Simulation summary

crystal	symmetry	functional	remark	formation enthalpy [eV per atom]
Sr2NiCu	R3m	DFT-HSE06	-	0.0
Lu2Pd2Si	Immm	SG4	doubtful: it includes the strain energy of another functional's geometry	-0.9
ordered CsRb0.5Na1.5As	R-3m	DFT-r2SCAN	-	-0.4
Sr4CdSnP2As2	Pm	DFT-HSE06	-	-0.9
Hg3SSe2	Cmc2_1	DFT (LDA)	-	-0.2
YBiOS2	Ima2	DFT-r2SCAN	-	-1.8
ordered PbS0.25Se0.5Te0.25	R3m	optB86b-vdW	doubtful: it includes the strain energy of another functional's geometry	-0.6
Sr3ZnN	Pm-3m	DFT-PBEsol	-	-0.4